Simulation summary

crystal; space group; theory; formation energy [eV/atom]
Rb4Cd2PbGe; Amm2, no. 38; r2SCAN; -0.22
La6SnGe2; Immm, no. 71; r2SCAN; -0.70
Sr2YCu2CoO7; Ima2; r²SCAN+U; -2.24
RbCdAsO4; P21/m, no. 11; r2SCAN; -1.61
Dy2CoSi2; C2/m, no. 12; r2SCAN; -0.78
K3Ti8O17; Cm; r²SCAN+U; -3.14
La3Ni7Si4; C2/m, no. 12; r2SCAN; -0.59
Tl2PmYSe4; P2/m, no. 10; r²SCAN+rVV10; -1.60